{"formula": "rock salt CoO", "sg": "No. 225", "case": "-1.6% (110) biaxial strain", "xc": "HSE06", "remark": "not the ground state", "magnetization M [Bohr magnetons per atom]": 1.5}